## gas-phase reaction WCl5 + SiH3OH → W(OSiH3)Cl4 + HCl, second reactant: a molecular model of a lone silanol, in its smallest model; surface modeled: silica
ωB97X-D3(BJ) results
d(W–O) of the new bond in the first product: 1.80 Å
Mayer bond order of the new W-O bond in the first product: 1.26
q_W (Hirshfeld, product 1): 0.60 e
interatomic distance R(H-Cl) of the newly created bond in the second product: 1.28 Å
H–Cl Mayer bond order in the second product (new bond): 0.99

## protonolysis reaction W(CH₃O)₂Cl₃(g) + CH₃OH(g) → W(CH₃O)₃Cl₂(g) + HCl(g)
ωB97X-D3(BJ) results
d(W–O) of the new bond in the first product: 1.83 Å
Mayer bond order of the new W-O bond in the first product: 1.20
q_W (Hirshfeld, product 1): 0.70 e
interatomic distance R(H-Cl) of the newly created bond in the second product: 1.28 Å
H–Cl Mayer bond order in the second product (new bond): 0.99